{"compound": "bare (001) surface of monoclinic HfO2", "system": "surface Hf atom (bonded to 6 O; 0.8 Å below the adsorbate-free surface's top heavy atom) beside intact adsorbed SiMe3(NHSiMe3), coverage = 0.95/nm2", "method": "r²SCAN ΔSCF on r²SCAN+rVV10 geometries", "remark": "its lab check passed, but had no case like this; the surface is metastable, as it has a lower form; its calibration, in a metal, may not carry over; at best metastable, as a reacted form is lower; a bond of the surface opens; less sure for a transition metal in a compound", "EB(Hf 4f7/2) (adsorbate-free surface E_vac = 0, calibrated to one experimental line) [eV]": 21.86}